DFT results

At the DFT (PBEsol) level, NaLaRu2O6 in Amm2 shows a total magnetic moment per atom of 0.11 μ_B/atom.
At the PET-OMat-S (machine-learned potential) level, trigonal PbZnSSe in P3m1, trigonal (with the lattice vectors of CdZnSSe) shows a lowest zone-center optical phonon frequency (negative if imaginary) of -30.67 cm⁻¹.
According to WC, orthorhombic WRuO4 in Pmmm, orthorhombic (remark: doubtful: the average over energy may be far from the value at the Fermi level itself, and can even change the other way) has an electronic DOS in a window of about ±0.4 eV centered on the Fermi energy of 0.500 states/eV per atom.
According to PET-OMat-S (machine-learned potential), orthorhombic CoZnSiO4 in Imma, orthorhombic has a lowest zone-center optical phonon frequency (negative if imaginary) of 94.82 cm⁻¹.
According to revPBE, orthorhombic TiIrNi2Si8 in Cmmm, orthorhombic (remark: doubtful: it includes the strain energy of another functional's geometry) has a formation enthalpy of -0.24 eV per atom.
According to optB88-vdW, cubic CoCu2 in Fm-3m, cubic has a total magnetic moment per atom of 0.50 μ_B/atom.
At the PBEsol0 level, rhombohedral ScAlIn2O6 in R3, rhombohedral shows a calculated E_g (direct) of 4.840 eV.
According to DFT (PBE), Ge2Si3C3Sn2 in R3m (+1.6% biaxial strain in the (0001) plane) has an electronic DOS in a window of about ±0.2 eV centered on the Fermi energy of 0.101 states/eV per atom, a strain energy of 5.948 meV per atom and a mean in-plane stress σ_∥ (positive = tensile) of 3.442 GPa.